PBE+D3(BJ) predicts that Au3Ga3Se5Te (Cm) has a formation energy from the elements of -0.13 eV atom⁻¹.